Simulation summary

rhombohedral Bi<sub>3</sub>AsSe<sub>6</sub> in R3m, +2% biaxial strain in the (0001) plane / rVV10 / volume 28.9 Å^3/atom